HfSSe, neutral missing Hf atom (v(Hf)) in a sheet, 36-atom simulation cell, biaxially strained in-plane by +2.4% | DFT-PBE (remark: doubtful) | work function Φ: 6.16 eV
Mo₂Se₂TeS, substitutional Ta impurity at the Mo site (Ta(Mo)) (next to 2 Mo, 2 S, 3 Se and 1 Te) in a sheet, sublattice concentration 1/12 | DFT-PBE (remark: doubtful) | work function Φ: 5.11 eV
hcp lithium (0001) surface, film 5.1 angstroms in thickness | DFT-PBE | work function Φ: 3.37 eV; vs experiment: Li (phase not stated): work function = 2.9 eV (polycrystal, flagged as not well substantiated, field emission)
tungsten ditelluride (WTe₂), substitutional Nb impurity at the W site (Nb(W)) in a sheet, 8.33% Nb substitution | DFT-PBE | work function Φ: 4.47 eV
CsCl-type CoFe (110) surface, film 10.0 angstroms in thickness | DFT-PBE | work function Φ: 4.88 eV
Na₂Pt (101̄0) surface (space group P6₃/mmc), film 16.9 angstroms in thickness | DFT-PBEsol | work function Φ: 2.34 eV
WGeSi, (110) film, about 12 Å thick, with Pt for the outermost Ge | rSCAN | work function Φ: 5.05 eV
LaMnRuSi₂ (100) surface (space group I4̄m2), film 6.1 angstroms in thickness | WC | work function Φ: 3.50 eV
HfPdAl (110) surface (space group F4̄3m), film 6.5 angstroms in thickness | DFT-PBEsol | work function Φ: 4.00 eV
zinc-blende GaBi (space group F-43m), (110) surface, 11.2 Å film | DFT-PBEsol (remark: doubtful: the k-points may have missed a band edge, or a crossing of bands) | work function Φ: 4.04 eV
Fe2Mn (space group I4/mmm), (001) surface, 15.9 Å film | DFT-r2SCAN (remark: doubtful) | work function Φ: 4.86 eV
LiPd₂Sb (110) surface (space group Fm3̄m), film 4.5 angstroms in thickness | DFT-r2SCAN | work function Φ: 3.93 eV
Ag2CuSn (space group Pmn21), (100) surface, 9.2 Å film | PBE+rVV10L | work function Φ: 4.49 eV
RuGe (110) surface (space group Pm3̄m), film 8.6 angstroms in thickness | DFT-r2SCAN | work function Φ: 4.77 eV
CoRuAl2 (space group P4/mmm), (110) surface, 8.2 Å film | DFT-PBEsol | work function Φ: 4.86 eV
B2 ZrRu (space group Pm-3m), (110) surface, 4.6 Å film | DFT-PBE | work function Φ: 4.14 eV